Simulation summary

crystal  space group  case  functional  adsorption energy of H on an anion [eV]
gamma-Fe2WO6 (010) surface  -  on: anion, u: Fe 1  r2SCAN+U with 1 eV on Fe  -0.76
CaZrV2O8  I-4m2  (100) surface  r2SCAN  -0.11
AgFe2Mo3O12 (001) surface  #2  -  r2SCAN+U  -0.33
spinel ZnFe2O4  Fd-3m  (100) surface  r2SCAN+U  -1.06
K2BaMnV2O8 (11-20) surface  #164  -  r2SCAN+U  0.21
CaLaMnNbO6 (010) surface  #7  -  r2SCAN+U  0.53
Ba2CoO4  P21/c  (001) surface  r2SCAN  -1.13
V4O7  P-1  (120) surface  r2SCAN+U  -0.81
Fe2O(BO3)  P21/c  (10-2) surface, on: anion, u: Fe 4  r2SCAN+U with 4 eV on Fe  -1.69
orthorhombic DyCrO3 (121) surface  -  on: anion  r2SCAN+U  -0.76
Gd2W4O15  P-1  (10-1) surface, on: anion  r2SCAN  0.16
orthorhombic GdVO3 (100) surface  -  -  r2SCAN+U  0.01